GaInO3 (R3c), neutral Va_Ga, relative to the pure elements, supercell of 40 atoms by DFT (PBEsol) -> formation energy 9.19 eV
NbTiB4 (P6/mmm), neutral Va_Ti, relative to the pure elements, supercell of 24 atoms by r2SCAN meta-GGA -> formation energy 3.95 eV